DFT results

a-InGaZnO₄ at a low density of 4.75 g/cm³, In atom (bonded to 5 O; 2.58 Å from the defect) at interstitial H (charge +1; as a hydroxyl; nearest metals In at 2.6 Å, In at 2.6 Å, Zn at 2.8 Å, In at 2.8 Å and Zn at 3.0 Å) by HSE06 on r²SCAN geometries (remark: such values missed their lab check, which had only other elements; a learned potential made the glass) -> ¹¹⁵In quadrupolar coupling constant C_Q -188 MHz